crystal; case; method; remark; result
a-HfO2 functionalized with OH at 6.7 groups/nm²; "C atom (in C12H33HfN4; bonded to 2 H, N and C; C-N 1.48 Å, C-C 1.51 Å) of reacted Hf(NEtMe)4 (turned into C12H33HfN4 (with H from the slab, on O)), 0.42 nm⁻² coverage"; PBEsol ΔSCF on r2SCAN+rVV10 geometries; "not checked against measurements; one small patch, and a learned potential made the glass; other products may be lower"; ΔBE(C 1s) vs. gas-phase TEMAHf (reference C bonded to 2 H, N and C) -0.46 eV
α-cristobalite SiO2(101) with 4.9 single silanols per nm²; "C atom (in CH3Cl3W; bonded to 3 H and W) of the adsorbed product of the step O-WCl4* + AlMe3 → O-WMeCl3* + AlMe2Cl (earlier: WCl5 binds at O-H and loses Cl as HCl), coverage 0.61 per nm²"; PBEsol ΔSCF on r2SCAN+rVV10 geometries; "not checked against measurements; the product may have lower forms"; C 1s binding energy shift relative to C bonded to 3 H and Al in gas-phase trimethylaluminum -0.05 eV
bare β-Si3N4 (10-10) surface; "C atom (bonded to 3 H and Si; C-Si 1.86 Å) of intact adsorbed SiMe3Cl, 0.76 nm⁻² coverage"; PBEsol ΔSCF on r2SCAN+rVV10 geometries; "not checked against measurements; at best metastable, as a reacted form is lower"; C 1s binding energy minus that of C bonded to 3 H and one Si in Si(CH3)3Cl gas 0.82 eV
hydroxylated (0001) slab of wurtzite ZnO (bridging OH: 5.6 nm⁻²); "C atom (in C4H9O; bonded to O and 3 C) of the adsorbed product of the step OH* + tBuOH → OtBu* + H2O, 0.92 nm⁻² coverage"; HSE06 ΔSCF on r2SCAN+rVV10 geometries; "not checked against measurements; the slab has an unscreened polarization field; the product may have lower forms"; core-level C 1s binding-energy shift (relative to C bonded to O and 3 C in gaseous tBuOH) -2.20 eV